Calculated properties

rhombohedral Bi3 F1 O4 (space group R-3m); r2SCAN shifted to the HSE06 gap; index of refraction at 589 nm for light polarized perpendicular to the c-axis 2.44; refractive index for 589 nm light polarised parallel to the c-axis 2.38
orthorhombic GeSe; r2SCAN+rVV10 shifted to the HSE06 gap; real part of the refractive index for E ∥ a at 589 nm 4.71; index of refraction for b-polarized light (589 nm) 4.48; refractive index for 589 nm light polarised parallel to the c-axis 4.32; vs lab value: refractive index = 4.25 (at 589 nm)
rhombohedral Br8 Pb3 V1 (space group R-3m); r2SCAN+U+rVV10 shifted to the HSE06 gap; index of refraction at 589 nm for light polarized perpendicular to the c-axis 2.25; refractive index for 589 nm light polarised parallel to the c-axis 2.14
monoclinic Cs2 Np2 S6 Zn1 (space group C2/m); r2SCAN+rVV10 shifted to the HSE06 gap; n(589 nm) nearly ⊥ ab 2.15; refractive index at 589 nm for light polarized at 31° to b 2.42; refractive index for 589 nm light polarised at an angle of 32° to the a-axis 2.48
monoclinic Na2 O12 Te3 Ti1 (space group C2/m); r2SCAN shifted to the HSE06 gap; n(589 nm) nearly ⊥ ab 1.86; index of refraction for b-polarized light (589 nm) 1.87; refractive index for 589 nm light polarised at an angle of 9° to the a-axis 1.96
tetragonal Cu1 La2 Li1 O2 S2 (space group P-4m2); r2SCAN shifted to the HSE06 gap; index of refraction at 589 nm for light polarized perpendicular to the c-axis 2.44; refractive index for 589 nm light polarised parallel to the c-axis 2.35
monoclinic Bi2 O5 Si1 (space group C2/c); r2SCAN shifted to the HSE06 gap; refractive index at 589 nm nearly normal to the bc plane 2.16; index of refraction for b-polarized light (589 nm) 2.17; index of refraction at 589 nm for light polarized 4° from the c-axis 2.21
rhombohedral Na3 S8 Sc3 Ti1 (space group R-3m); r2SCAN shifted to the HSE06 gap; index of refraction at 589 nm for light polarized perpendicular to the c-axis 3.17; refractive index for 589 nm light polarised parallel to the c-axis 2.48